Computed values

* CaPt6B2 (P6/mmm): rMS-RPBEl energy of formation -0.56 eV per atom